According to HSE, Fe on Ga's site next to Ge on Ga's site in wurtzite GaN in P63mc (charge +1, spin 5/2, about Cs symmetry, nucleus: Ga with 4 N at 1.95 Å, 3.19 Å from the atom with the most spin) has a ⁶⁹Ga nuclear quadrupole coupling eQV_zz/h of 2.42 MHz, a quadrupolar asymmetry parameter η_Q of 0.43, a net unpaired spin inside the atomic Voronoi polyhedron of 0.010 electrons, a site-projected net spin of s character (PAW sphere) of 0.002 electrons, a p contribution to the site's PAW-sphere spin magnetisation of 0.006 electrons and a N_d↑ − N_d↓ in the atom's PAW sphere of 0.004 electrons.
According to DD-PBE0 on HSE06 geometries, the (C_O–S_O) defect complex in β-Ga2O3 in C2/m, no. 12 (charge +1, spin 1/2, on the O site with 3 Ga at a mean 1.91 Å and the O site with 3 Ga at a mean 1.91 Å, about C1 symmetry, nucleus: Ga with 3 O at 1.80 to 1.82 Å and 1 S at 2.23 Å, 3.14 Å from the atom with the most spin) (remark: this charge is never the stable one) has a ⁶⁹Ga nuclear quadrupole coupling eQV_zz/h of 29.8 MHz and a net unpaired spin inside the atomic Voronoi polyhedron of 0.009 electrons.